Simulation summary

At the RPBE on r²SCAN geometries level, vacancy-mediated migration of Ge in CW [P-6m2] (at a C lattice site with a paired C vacancy, rich limits bounded by the pure elements or by spontaneously forming vacancies, no competing compounds included) (remark: the same calculation in r2SCAN missed its lab check; diffusion in real samples may be far faster) shows a diffusion activation energy at the equilibrium vacancy concentration under W-rich conditions of 5.28 eV and a diffusion activation energy at the equilibrium vacancy concentration under C-rich conditions of 5.68 eV.
At the PBEsol on r²SCAN geometries level, vacancy-mediated migration of Sc in Hf [P6_3/mmc] (Hf-site substitutional–vacancy pair, vacancy also on the Hf site) (remark: the same calculation in r2SCAN missed its lab check on differences between solutes) shows an activation energy for diffusion including vacancy formation, thermal equilibrium vacancies of 3.30 eV and an activation energy of diffusion at a fixed vacancy concentration of 0.94 eV.